First-principles data

Task: estimate the hybrid DFT (HSE06) result for ordered Hg0.25Cd0.75S0.75Te0.25 (P3m1, trigonal).
Answer: calculated smallest direct gap 0.271 eV

Q: What does evGW0@PBEsol give for ordered CsBa0.5Sr0.5TeF (P4mm, tetragonal) (at p = 4.5 GPa)?
A: The calculated smallest direct gap is 2.438 eV.